stepped silicon (001)-(2×1) surface, nonrebonded SB edge structure, all other surface sites capped by H, reaction SiH2Cl2(g) → SiH2Cl* + Cl* (dissociative adsorption) at two neighbouring atoms of a step's edge (bare Si and bare Si), surface supercell of 4.73 nm² by r2SCAN+rVV10 -> zero-point energy correction to the activation energy from the adsorbed state -0.02 eV, zero-point vibrational energy (ZPVE) correction to the TS energy, relative to the separated reactants -0.01 eV, zero-point correction to E_ads before reaction 0.02 eV, zero-point vibrational energy (ZPVE) correction to the reaction energy of the product relative to the separated reactants 0.03 eV